| crystal | symmetry | theory | remark | formation energy per atom [eV per atom] |
|---|---|---|---|---|
| ordered Hf1.5Ti0.5TaN3 | P3m1 | PBEsol | - | -1.69 |
| C6H4BrNO | P21 | HSE06+D3(BJ) | doubtful: it includes the strain energy of another functional's geometry | 0.06 |
| Cu2 O3 Pb1 | Pmmn | HSE06 | doubtful: it includes the strain energy of another functional's geometry | -0.57 |
| Au3 Sn1 | I4/mmm | PBEsol | - | -0.08 |
| Mn2 U1 | Cmcm | PBEsol | - | -0.06 |
| Pd3Ni2AgIn2 | R3m | HSE06 | - | -0.28 |
| yttrium monoselenide (YSe) | F-43m | SevenNet-l3i5 (machine-learned potential) | - | -1.26 |
| ordered ScAs0.125P0.375Sb0.5 | I4/mmm | vdW-DF-C09 | doubtful: it includes the strain energy of another functional's geometry | -1.18 |